DFT-PBEsol gives tetragonal MnGdSi (space group #129) a current weighted mean free path at 300 K of 2.4 nm and a currents spin polarisation towards the majority of -4 %. DFT-r2SCAN predicts that AgTaF6 (space group P42/mcm) has a mean electronic permittivity of 2.47.